Simulation summary

ZnSe, Ge migration by the interstitial mechanism, zinc-blende, charge 0 by HSE06 hybrid DFT (remark: this method missed its lab check) -> migration energy barrier for 3D percolation 0.55 eV